Simulation summary

| Formula | Symmetry | Functional | Result |
|---|---|---|---|
| Sc3NiPd2Sn3 | P-62m | DFT (r2SCAN) | mean atoms-in-molecules (AIM) basin volume for Sc 11.4 Å^3; mean atoms-in-molecules (AIM) basin volume for Ni 15.7 Å^3; mean atoms-in-molecules (AIM) basin volume for Pd 24.3 Å^3; mean atoms-in-molecules (AIM) basin volume for Sn 23.2 Å^3 |
| Tl2PbTcCl8 | P-1 | r2SCAN+rVV10 | magnitude of the Tc spin magnetic moment with spin-orbit coupling 1.96 Bohr magnetons |